DFT results

Compound & Case & Method & Remark & Si 2p3/2 BE (vs. E_vac of the adsorbate-free surface, one-point calibration to experiment) [eV] & Si 2p3/2 core-level shift with respect to the substrate line [eV] \\
\hline
Si(100)-(2×1):H with H–Si–Si–H dimers & surface Si atom (bonded to 3 Si, and to Al of the adsorbate; 0.1 Å above the adsorbate-free surface's top heavy atom) beside reacted Al(NMe2)3 (turned into C6H19AlN3 (with H from the slab, on Si)), 0.85 nm⁻² coverage & HSE06 ΔSCF on r²SCAN+rVV10 geometries & its lab check passed, but had no case like this; other products may be lower & 103.60 & -0.31 \\